OH-terminated m-HfO₂(1̄11) (terminal OH: 2.3 nm⁻², bridging OH: 2.3 nm⁻²), O atom (in C10H14IrO4; bonded to C and Ir, and to Hf of the surface) of the adsorbed product of the step O-H* + Ir(acac)3 → O-Ir(acac)2* + Hacac, adsorption density 0.76 nm⁻² by HSE06 ΔSCF on r²SCAN+rVV10 geometries (remark: its lab check passed, but had no case like this; the product may have lower forms) → O 1s binding energy (referenced to the vacuum level of the adsorbate-free surface, calibrated to one measured line) 537.76 eV, ΔBE(O 1s) vs. the substrate peak 2.56 eV
α-cristobalite SiO2(101) with 4.9 OCH3 per nm², O atom (in HO2; bonded to H and O; donating an H bond to O) of reacted O2 (turned into HO2 (with H from the slab, on C)), coverage 0.61 per nm² by HSE06 ΔSCF on r²SCAN+rVV10 geometries (remark: its lab check passed, but had no case like this; other products may be lower; less sure, as electrons probably drifted into a level that the hole pulls down) → O 1s binding energy (referenced to the vacuum level of the adsorbate-free surface, calibrated to one measured line) 538.30 eV, ΔBE(O 1s) vs. the substrate peak 1.50 eV
hydroxylated wurtzite ZnO(0001), with 5.6 bridging OH per nm², surface O atom (bonded to H and Zn, and to Al of the adsorbate; donating an H bond to O; 0.5 Å above the adsorbate-free surface's top heavy atom) beside the adsorbed product of the step O-H* + AlMe2(OiPr) → O-AlMe(OiPr)* + CH4, coverage 0.92 per nm² by r²SCAN ΔSCF on r²SCAN+rVV10 geometries (remark: its lab check passed, but had no case like this; the slab has an unscreened polarization field; the slab's own field lowers the top's lines by roughly 0.2 eV against the substrate's; the product may have lower forms) → O 1s binding energy (referenced to the vacuum level of the adsorbate-free surface, calibrated to one measured line) 534.43 eV, ΔBE(O 1s) vs. the substrate peak 1.15 eV, initial-state O 1s chemical shift referenced to the substrate signal -0.20 eV
hydroxylated h-La₂O₃(0001) with 10.0 OH nm⁻², surface O atom (bonded to 4 La; 3.4 Å below the adsorbate-free surface's top heavy atom) beside reacted SiCl4 (split into Cl3Si (on O) and Cl (on La)), adsorption density 0.83 nm⁻² by HSE06 ΔSCF on r²SCAN+rVV10 geometries (remark: its lab check passed, but had no case like this; one of several forms of this termination; the surface is metastable, as it has a lower form; other products may be lower; a little less sure, as it converged slowly) → O 1s binding energy (referenced to the vacuum level of the adsorbate-free surface, calibrated to one measured line) 531.50 eV
hydroxyl-covered anatase TiO₂(001) with a terminal OH density of 4.7 × 10¹⁴ cm⁻², surface O atom (bonded to Ti, and to Ti of the adsorbate; 0.5 Å below the adsorbate-free surface's top heavy atom) beside the adsorbed product of the step O-H* + TiBr4 → O-TiBr3* + HBr, adsorption density 0.78 nm⁻² by HSE06 ΔSCF on r²SCAN+rVV10 geometries (remark: its lab check passed, but had no case like this; the real surface's full reconstruction is left out; the product may have lower forms) → O 1s binding energy (referenced to the vacuum level of the adsorbate-free surface, calibrated to one measured line) 535.80 eV, ΔBE(O 1s) vs. the substrate peak 0.05 eV
amorphous Ta2O5 with 4.7 OH per nm², surface O atom (bonded to 2 Ta, and to Ta of the adsorbate; 2.0 Å below the adsorbate-free surface's top heavy atom) beside the adsorbed product of the step O-H* + O-TaCl4* → (O)2TaCl3* + HCl (earlier: TaCl5 binds at O-H and loses Cl as HCl), coverage 0.79 per nm² by r²SCAN ΔSCF on r²SCAN+rVV10 geometries (remark: its lab check passed, but had no case like this; one small patch, and a learned potential made the glass; the surface is metastable, as it has a lower form; the product may have lower forms) → O 1s binding energy (referenced to the vacuum level of the adsorbate-free surface, calibrated to one measured line) 534.77 eV, ΔBE(O 1s) vs. the substrate peak -0.46 eV, initial-state O 1s chemical shift referenced to the substrate signal -0.48 eV, relaxation contribution to the O 1s chemical shift with respect to the substrate peak 0.02 eV
pristine β-Ga₂O₃(010), surface O atom (bonded to 2 Ga, and to Si of the adsorbate; 0.1 Å above the adsorbate-free surface's top heavy atom; O-Ga 1.90 to 2.23 Å, O-adsorbate Si 1.63 Å) beside reacted SiH(NMe2)3 (split into C4H12N2Si (on Ga and O), H (on Ga) and C2H6N (on Ga)), adsorption density 0.73 nm⁻² by HSE06 ΔSCF on r²SCAN+rVV10 geometries (remark: its lab check passed, but had no case like this; the surface is metastable, as it has a lower form; other products may be lower) → O 1s binding energy (referenced to the vacuum level of the adsorbate-free surface, calibrated to one measured line) 537.06 eV, ΔBE(O 1s) vs. the substrate peak 0.77 eV
OH-terminated m-ZrO₂(1̄11) (4.5 bridging OH nm⁻²), O atom (bonded to C, and to Zr of the surface) of intact adsorbed CoCp(CO)2, adsorption density 0.75 nm⁻² by PBEsol ΔSCF on r²SCAN+rVV10 geometries (remark: its lab check passed, but had no case like this; less sure, as electrons probably drifted into a level that the hole pulls down) → O 1s binding energy (referenced to the vacuum level of the adsorbate-free surface, calibrated to one measured line) 538.65 eV, ΔBE(O 1s) vs. the substrate peak 3.82 eV
pristine surface of amorphous Al₂O₃, surface O atom (bonded to 2 Al, and to In of the adsorbate; 0.1 Å above the adsorbate-free surface's top heavy atom) beside reacted InMe3 (split into C2H6In (on O) and CH3 (on Al)), adsorption density 0.90 nm⁻² by PBEsol ΔSCF on r²SCAN+rVV10 geometries (remark: its lab check passed, but had no case like this; one small patch, and a learned potential made the glass; other products may be lower) → O 1s binding energy (referenced to the vacuum level of the adsorbate-free surface, calibrated to one measured line) 536.07 eV, ΔBE(O 1s) vs. the substrate peak -0.82 eV
Ge(100)-(2×1), with one OH and one H on each dimer, and every OH on the same side of the row, O atom (in C4H10AlO; bonded to C and Al) of the adsorbed product of the step O-H* + AlMe2(OiPr) → O-AlMe(OiPr)* + CH4, coverage 0.78 per nm² by PBEsol ΔSCF on r²SCAN+rVV10 geometries (remark: its lab check passed, but had no case like this; the product may have lower forms) → O 1s binding energy (referenced to the vacuum level of the adsorbate-free surface, calibrated to one measured line) 535.17 eV
Y₂O₃(111) (bixbyite, fluorinated, bridging F at 3.1 nm⁻²), O atom (in C2H3O2; bonded to C, and to Y of the surface) of reacted acetic acid (split into C2H3O2 (on Y) and H (on O)), adsorption density 0.52 nm⁻² by r²SCAN ΔSCF on r²SCAN+rVV10 geometries (remark: its lab check passed, but had no case like this; other products may be lower) → O 1s binding energy (referenced to the vacuum level of the adsorbate-free surface, calibrated to one measured line) 536.78 eV, ΔBE(O 1s) vs. the substrate peak 2.81 eV, initial-state O 1s chemical shift referenced to the substrate signal 1.54 eV, relaxation contribution to the O 1s chemical shift with respect to the substrate peak 1.27 eV
Mo(110)/a-Al₂O₃/Mo(110) stack with 6.2 extra O atoms per nm², O atom (bonded to 3 Al at 1.74 to 1.93 Å; 2.8 Å from the defect's centre; 3.1 Å into the amorphous Al2O3 from the electrode's outer plane) at H on O's site (1.0 Å outside the electrode's outer plane) in a stack by LAK ΔSCF on r²SCAN geometries (remark: atoms' shifts narrowly missed their lab check; one small model of the interface; the stack has a lower, rebuilt form; the oxide's binding energies are probably too high) → O 1s BE (vs. E_F, calibrated to one measured line) 531.37 eV
adsorbate-free In₂O₃(111) in the bixbyite structure, surface O atom (bonded to O and 2 In; 0.2 Å below the adsorbate-free surface's top heavy atom) beside reacted F2 (split into 2 × F (on In)), adsorption density 0.56 nm⁻² by PBEsol ΔSCF on r²SCAN+rVV10 geometries (remark: its lab check passed, but had no case like this; other products may be lower; less sure, as electrons probably drifted into a level that the hole pulls down) → O 1s binding energy (referenced to the vacuum level of the adsorbate-free surface, calibrated to one measured line) 537.08 eV, ΔBE(O 1s) vs. the substrate peak 1.97 eV